Simulation summary

With r2SCAN+rVV10, we obtain for (NF3)2·HF (space group C2, monoclinic) an energy of formation of -0.8 eV/atom. Calculations on Mo2CH (space group P-3m1, trigonal) with r²SCAN yield an energy of formation of 0.0 eV/atom. Calculations on delafossite cuprous aluminate (space group R-3m, rhombohedral) with r²SCAN yield an energy of formation of -2.3 eV/atom. Calculations on Ag3Ge5P6 (space group I-43m, cubic) with r²SCAN yield an energy of formation of -0.1 eV/atom.